Simulation summary

## AlN (aluminum nitride) (space group P6$_3$mc, hexagonal), B4 structure, shear plane (0001), shear direction [1-100], other stresses relaxed to a constant 2 GPa hydrostatic tension, stress and strain as increments from the hydrostatic state
DFT-r2SCAN results
relative volume change at 21% shear strain: -0.9 %
relative volume change at 24.5% shear strain: -1.4 %
relative volume change at 28% shear strain: -2.1 %
relative volume change at 29.6% shear strain: -2.5 %
relative volume change at 31.5% shear strain: -3.0 %
relative volume change at 35% shear strain: -4.2 %